BaHgGe in P63/mmc | DFT (r2SCAN) | density: 7.47 g/cm³ | energy above competing phases: -14 meV/atom | cohesive energy: 2.75 eV/atom | states at Fermi level: 0.13 per eV per atom